{"formula": "Ga2PtFe", "sg": "P4/mmm", "xc": "DFT (LDA)", "N(E) within ~0.2 eV of E_F [states/eV per atom]": 0.459, "average electron speed at the Fermi level [10⁵ m/s]": 3.549, "spin polarization around the Fermi energy [%]": -5.91, "maximum local spin moment [μ_B]": 0.380}
{"formula": "BSb", "sg": "P42/mnm", "case": "+2.4% shear strain between [110] and [001]", "xc": "DFT-PBEsol", "direction-averaged hole mass m_h (harmonic mean) [m0]": 0.292, "strain energy E_s [meV atom⁻¹]": 2.410, "τ_shear [GPa]": 1.745}
{"formula": "Cu3Ag3Sn2In2", "sg": "Pm", "xc": "DFT-PBEsol", "calculated energy gap [eV]": 0.00}
{"formula": "Y3Ni4Sn4", "sg": "Immm", "xc": "hybrid DFT (HSE06)", "N(E) within ~0.4 eV of E_F [states/eV per atom]": 0.431}
{"formula": "AlRhNbLi", "sg": "F-43m", "xc": "MACE-MPA-0 (machine-learned potential)", "minimum optical phonon frequency ω_min at the Γ point (imaginary modes negative) [1/cm]": 188.9}
{"formula": "Ba2RuMgN", "sg": "P4/mmm", "xc": "r²SCAN+SOC", "formation energy from the elements [eV/atom]": -0.23}
{"formula": "Sn3SSe2Te3", "sg": "P3m1", "case": "with the lattice vectors of Pt3SSe2Te3", "xc": "r²SCAN+rVV10", "average nearest-neighbor distance [angstrom]": 2.720, "avg. NN distance at the Sn site (6 neighbors) [angstrom]": 2.751}
{"formula": "PbSnRh6", "sg": "Cm", "xc": "AM05", "remark": "doubtful: it includes the strain energy of another functional's geometry", "formation energy from the elements [eV/atom]": -0.06}
{"formula": "Al8Ni2PtIrCo4", "sg": "Fmm2", "xc": "DFT-PBEsol", "V/N [Å³/atom]": 12.1}
{"formula": "In3PAsSb", "sg": "Pm", "case": "ε_biax = +1% in the (001) plane", "xc": "DFT (LDA)", "strain energy E_s [meV atom⁻¹]": 2.074, "mean in-plane stress (negative in compression) [GPa]": 1.139}
{"formula": "BaSe", "sg": "P63/mmc", "xc": "GW (G0W0 from HSE06)", "calculated energy gap [eV]": 3.11, "experimental value": "BaSe (NaCl structure, Fm-3m): band gap = 3.42 eV (2 K, indirect, X-Gamma)"}
{"formula": "WAlInO6", "sg": "P-31c", "xc": "r²SCAN+rVV10", "direction-averaged hole mass m_h (harmonic mean) [m0]": 1.736}
{"formula": "brannerite-type zinc metavanadate", "sg": "C2/m", "case": "ε_biax = +3% in the (010) plane", "xc": "DFT (r2SCAN)", "strain energy E_s [meV atom⁻¹]": 4.236}
{"formula": "YVS4", "sg": "I41/a", "xc": "DFT-PBEsol", "formation energy from the elements [eV/atom]": -1.17}
{"formula": "tetragonal lanthanum oxyfluoride", "sg": "P4/nmm", "xc": "DFT (r2SCAN)", "minimum optical phonon frequency ω_min at the Γ point (imaginary modes negative) [1/cm]": 124.0}
{"formula": "stannite CCdTS", "case": "under uniaxial strain of +1% in the [100] direction", "xc": "MACE-MPA-0+D3(BJ) (machine-learned potential)", "V/N [Å³/atom]": 20.8}